First-principles data

- Cs2HgSiTe4 in I-42m: r2SCAN+rVV10 volume per atom 37.5 A^3/atom